{"compound": "amorphous 2:1:2 indium-gallium-zinc oxide", "system": "O atom (bonded to 2 In and 1 Ga; to 2 In and 2 Ga without the defect; 2.58 Å from the defect) at an O vacancy holding one H (charge -1; as H on metal; the missing O was bonded to 1 In, 1 Ga and 2 Zn; nearest metals Ga at 1.5 Å, In at 1.9 Å, Zn at 2.2 Å, In at 3.0 Å and In at 3.6 Å)", "method": "r2SCAN", "remark": "such values missed their lab check; a learned potential made the glass; metals trap two of the electrons, and in HSE06 such forms are almost never as stable as charge +1", "¹⁷O NMR quadrupolar coupling parameter C_Q [MHz]": 4.39, "EFG asymmetry parameter η": 0.06}
{"compound": "gas-phase dissociative electron attachment e⁻ + tBuOH → OtBu + H⁻", "system": "parent molecule: tert-butanol", "method": "B2GP-PLYP-D3(BJ)//ωB97X-D3(BJ)", "remark": "not checked against measurements", "0 K thermochemical threshold energy [eV]": 3.91}
{"compound": "Ti monomer on Cu(100)", "method": "transition-state theory on r2SCAN+rVV10", "remark": "this method missed its lab check on barriers", "single-path hopping rate in the most favourable direction at 25 °C [s⁻¹]": 1.3e+06, "single-path hopping rate in the most favourable direction at 100 °C [s⁻¹]": 2.5e+07, "single-path hopping rate in the most favourable direction at 250 °C [s⁻¹]": 7.4e+08, "single-path hopping rate in the most favourable direction at 400 °C [s⁻¹]": 4.9e+09}
{"compound": "dissociation of adsorbed MoCl₅ into MoCl₄* and Cl* on Si-terminated t-MoSi₂(112) (tetragonal)", "method": "optB88-vdW//rev-vdW-DF2", "remark": "this method puts whole depositions too far uphill", "reaction energy with each species adsorbed separately [eV]": -0.58}
{"compound": "gas-phase dissociative electron attachment e⁻ + GaBr3(OMe2) → GaBr2(OMe2)⁻ (as loosely held pieces) + Br", "method": "r2SCAN-D4//ωB97X-D3(BJ)", "remark": "not checked against measurements", "0 K thermochemical threshold energy [eV]": 1.22}
{"compound": "MoP", "space_group": "P6̄m2", "system": "cobalt replacing phosphorus (CoP)", "method": "optB86b-vdW on r2SCAN geometries", "remark": "not checked against measurements", "dissolution energy of Co with elemental bulk Co and P as reference states [eV]": 3.04}
{"compound": "HCOOH(ads) → HCOO(ads) + H(ads) on Ru(0001) at a CO precoverage of 9.8 nm⁻²", "system": "slab area 1.02 × 10⁻¹⁴ cm² per cell", "method": "optB88-vdW//rev-vdW-DF2", "remark": "the same calculation in rev-vdW-DF2 missed its lab check on clean surfaces' barriers; any barrier to entering the layer is left out", "energy of the activated complex relative to the reactant in the gas phase [eV]": -0.43}
{"compound": "ZrSi₂", "space_group": "Cmcm", "system": "off-center Cu on the Zr site", "method": "PBEsol + defect scattering theory", "remark": "not checked against measurements", "direction-averaged residual resistivity per atomic percent in the dilute limit [μΩ cm per at.%]": 39.8}
{"compound": "gaseous RuOBr3⁻", "system": "singlet, anion of: tribromooxoruthenium", "method": "ωB97X-D3(BJ)", "zero point energy (ZPE) [eV]": 0.154, "ω_min (harmonic) [cm-1]": 58, "maximum harmonic vibrational wavenumber [cm-1]": 1021}
{"compound": "clean m-HfO₂(001)", "system": "C atom (bonded to 2 C and O) of intact adsorbed acetylacetone (enol), surface concentration Γ = 0.95 nm⁻²", "method": "r2SCAN ΔSCF on r2SCAN+rVV10 geometries", "remark": "its lab check passed, but had no case like this; the surface is metastable, as it has a lower form; at best metastable, as a reacted form is lower; a bond of the surface opens", "C 1s core-electron binding energy (CEBE) from the adsorbate-free substrate's vacuum level on a scale anchored to one measured line [eV]": 291.83}
{"compound": "monoclinic ZrO₂", "space_group": "P2₁/c", "system": "rhenium replacing zirconium (ReZr), total spin moment of 2 μB in the -1 charge state and 1 μB in the -2 charge state, with a metastable structure in the -1 charge state", "method": "r2SCAN", "remark": "one charge is never the lowest (negative U); the spin is unsure; from an extrapolated curve; such barriers missed their lab check, and real ones can be far lower", "nonradiative electron capture barrier in the Marcus approximation, charge state -1 before capture [eV]": 0.12}
{"compound": "clean Si(001)-2×1, strained by +1.5% in its plane", "system": "reaction PH3(g) → PH2* + H* (dissociative adsorption) at the two atoms of one dimer (bare Si and bare Si), 2.44 nm² cell", "method": "transition-state theory on rev-vdW-DF2//r2SCAN+rVV10", "remark": "r2SCAN+rVV10 missed its lab check on barriers", "log10 of the gas-surface reaction rate in s⁻¹ per free site at a reactant gas pressure of 1 Torr and 800 °C": 4.5, "log10 of the gas-surface reaction rate in s⁻¹ per free site at a reactant gas pressure of 1 Torr and 1000 °C": 4.2, "log10(k/s⁻¹) from the adsorbed state at 400 °C": 8.3, "log10(k/s⁻¹) from the adsorbed state at 600 °C": 9.3, "log10(k/s⁻¹) from the adsorbed state at 800 °C": 9.9, "log10(k/s⁻¹) from the adsorbed state at 1000 °C": 10.3}